DFT results

Crystal & Space group & Case & observed & Method & Remark & Result \\
\hline
Ca$_{2}$Bi$_{2}$(PO$_{4}$)$_{3}$Cl & P1 & - & - & r2SCAN+rVV10 & - & magnetic moment 0.00 μ_B/atom \\
B$_{2}$O$_{2}$S & P2$_{1}$/m & - & - & r2SCAN+rVV10 & - & magnetic moment 0.00 μ_B/atom \\
Ge$_{2}$NbO$_{6}$ & C2/m & - & - & r2SCAN & - & formation enthalpy -2.14 eV per atom \\
YTh$_{4}$CdAs$_{4}$ & I4/m & - & - & r2SCAN & - & incompressibility 90 GPa \\
Th$_{2}$NiC$_{2}$ & I4/mmm & (110)-oriented surface, non-spin-polarized & - & r2SCAN & - & γ$_{surf}$ 1.17 J m-2 \\
CsRbCu$_{4}$F$_{12}$ & P2$_{1}$ & - & - & r2SCAN+rVV10 & - & incompressibility 43 GPa \\
InVO$_{4}$ & Pmc2$_{1}$ & non-spin-polarized & InVO4 (phase not stated): density = 4.61 g/cm³ (crystalline phase) & r2SCAN & - & mass density 5.32 g cm⁻³; cohesive energy of the solid 5.09 eV per atom \\
WNF & P2$_{1}$/c & non-spin-polarized & - & r2SCAN & - & mass density 9.71 g cm⁻³; cohesive energy of the solid 5.86 eV per atom; Fermi-level density of states 0.271 per eV per atom \\
Nb$_{2}$SiO$_{5}$ & C2/c & - & - & r2SCAN & - & magnetic moment 0.00 μ_B/atom \\
CoSn$_{2}$O$_{2}$F$_{3}$ & C2/m & - & - & r2SCAN+U+rVV10 & the magnetic order is undecided & largest atomic magnetic moment 2.68 μB; magnetization 0.00 T; absolute spin polarisation at the Fermi level 0.00 %; energy by which FM order is favored over the best competing order -4 meV per magnetic atom \\
VWN$_{3}$ & Pca2$_{1}$ & - & - & r2SCAN+rVV10 & - & formation enthalpy -0.81 eV per atom \\
SrCaAu$_{2}$As$_{2}$ & P-3m1 & - & - & r2SCAN & - & formation enthalpy -1.03 eV per atom \\
Ga$_{2}$V$_{2}$S$_{5}$ & R3m & - & - & r2SCAN & - & largest atomic magnetic moment 2.21 μB; magnetization 0.00 T; energy by which FM order is favored over the best competing order -207 meV per magnetic atom \\
Mg$_{3}$RuO$_{5}$ & Cmme & - & - & r2SCAN & - & formation enthalpy -2.34 eV per atom \\
CaZnSn$_{2}$ & R3m & - & - & r2SCAN & - & magnetic moment 0.00 μ_B/atom \\
Sb$_{2}$SiSe$_{7}$ & P31m & - & - & r2SCAN+rVV10 & - & mass density 5.05 g cm⁻³; ΔE vs. competing phases 101 meV/atom; cohesive energy of the solid 3.13 eV per atom \\